Calculated properties

Si(001)–SiO2 interface model 2, Si atom (bonded to 3 O at 1.62 to 1.64 Å and 1 Si at 2.41 Å; 0.2 Å into the Si from the interface) in a stack by PBEsol ΔSCF on HSE06 geometries (remark: atoms' shifts narrowly missed their lab check; one small model of the interface; the frozen core made Si's shifts 12% too large in test molecules) => core-level Si 2p binding-energy shift (relative to the mean line inside the Si) 2.42 eV, initial-state part of the Si 2p shift (relative to the mean line inside the Si) 1.28 eV, final-state (screening) part of the Si 2p shift (relative to the mean line inside the Si) 1.14 eV